Computed values

compound & case & functional & remark & result \\
\hline
loss of one O atom from adsorbed CCO to the Ru(0001) surface, leaving C2* and O* & - & RPBE//rev-vdW-DF2 & - & activation energy (E_a) relative to the adsorbed reactant state 2.32 eV \\
the reaction SiF4* → SiF3* + F* on Mo(321) precovered with 16.2 Si per nm² & 1.11 nm² cell & r²SCAN+rVV10//rev-vdW-DF2 & the same calculation in rev-vdW-DF2 missed its lab check on clean surfaces' barriers & activation energy (E_a) relative to the adsorbed reactant state 1.17 eV; E_a,app (from the gas-phase reactant) 0.88 eV \\